Computed values

When Mo3SnSe8 in Pmm2 is calculated with rev-vdW-DF2, the formation energy is -0.4 eV/atom. When ThSn2O6 in P-31m is calculated with BLYP (remark: doubtful: it includes the strain energy of another functional's geometry), the formation energy is -2.4 eV/atom.